Computed values

Formula & Symmetry & Theory & Calculated band gap [eV] & expt. \\
\hline
Mg$_{4}$CuAg$_{3}$Sb$_{4}$ & I-4c2 & DFT-HSE06 & 0.2 & - \\
Sr3V2MoO9 & P4/mmm & DFT-r2SCAN & 0.0 & - \\
CsMgAlP$_{2}$ & Cccm & DFT-HSE06 & 2.3 & - \\
LaScP$_{2}$O$_{2}$N$_{4}$ & C2/c & DFT-HSE06 & 4.7 & - \\
SrIn$_{2}$P$_{2}$ & P6$_{3}$/mmc & DD-r2SCANH with spin-orbit coupling & 1.2 & - \\
wurtzite lithium chloride & - & DFT-r2SCAN & 6.7 & LiCl (Fm-3m): band gap 9.33 eV \\
CsRb$_{8}$AuO & Cmcm & DFT-r2SCAN & 0.0 & - \\
Li2O & Fm-3m & DD-r2SCANH & 8.8 & band gap 8.0 eV (single crystal) \\
La$_{2}$P$_{3}$N$_{7}$ & P-42$_{1}$m & DFT-HSE06 & 4.2 & - \\
AgGaSnSiP$_{4}$ & Pc & DFT-r2SCAN & 0.9 & - \\
Sr(ClO$_{3}$)$_{2}$ (strontium chlorate) & P2$_{1}$ & G0W0 with spin-orbit coupling & 8.8 & - \\
RbK2Bi2InS6 & P-3m1 & DFT-HSE06 & 2.2 & - \\